{"formula": "(110) BaSrBiCl surface", "sg": "P4/mmm, no. 123", "case": "slab thickness = 13.2 Å", "xc": "r²SCAN", "ionisation energy [eV]": 3.35}
{"formula": "(110) rock salt SrSe surface", "case": "slab thickness = 6.6 Å", "xc": "PBE0@PBE", "ionisation energy [eV]": 4.76}
{"formula": "Ga2Al3As5", "sg": "I-4m2", "case": "(100) surface, 6.1 Å film", "xc": "rSCAN", "ionisation energy [eV]": 5.53}
{"formula": "(100) InGaTe5 surface", "sg": "I-4, no. 82", "case": "slab thickness = 11.9 Å", "xc": "GGA-PBEsol", "ionisation energy [eV]": 5.35}